Calculated properties

With r2SCAN+D4, we obtain for AgCl4I [I4/mcm] a formation energy per atom of -0.43 eV atom⁻¹.

With r²SCAN, we obtain for Ag2O4RbV [I-42m] a formation energy per atom of -1.63 eV atom⁻¹.

Calculations on AlBN2 [R-3m] with HSE yield a formation energy per atom of -1.02 eV atom⁻¹.

With r²SCAN, we obtain for La3LuSb2 [P-4m2] a formation energy per atom of -0.98 eV atom⁻¹.

With r2SCAN+D4, we obtain for B28N28Zn [P321] a formation energy per atom of -1.34 eV atom⁻¹.

Calculations on La2Ru3U [P6_3/mmc] with r²SCAN yield a formation energy per atom of -0.46 eV atom⁻¹.

Calculations on AsO6Sc3 [P-3] with r2SCAN+D4 yield a formation energy per atom of -3.22 eV atom⁻¹.

As measured, O3Sc2 (Ia-3) has a formation enthalpy of -455.4 kcal/mol (298 K). Calculations on O3Sc2 [R-3c] with r2SCAN+D4 yield a formation energy per atom of -3.88 eV atom⁻¹.

Calculations on CaP2S6Sn [P2_1] with r2SCAN+rVV10 yield a formation energy per atom of -0.84 eV atom⁻¹.

With vdW-DF-cx, we obtain for HgI4Zn [Pban] a formation energy per atom of -0.39 eV atom⁻¹.

Calculations on Si3Th2Zn [Imm2] with r²SCAN yield a formation energy per atom of -0.65 eV atom⁻¹.

Calculations on Au5Cd [R32] with r²SCAN yield a formation energy per atom of -0.10 eV atom⁻¹.

Calculations on BeF6Zr [Fm-3m] with r²SCAN yield a formation energy per atom of -3.71 eV atom⁻¹.

Calculations on Bi5F [I-4m2] with r2SCAN+rVV10 yield a formation energy per atom of -0.38 eV atom⁻¹.

Calculations on AsIrLa2 [R-3m] with r2SCAN+rVV10 yield a formation energy per atom of -1.14 eV atom⁻¹.

Calculations on CaO6SrTi2 [Cmcm] with r²SCAN yield a formation energy per atom of -3.44 eV atom⁻¹.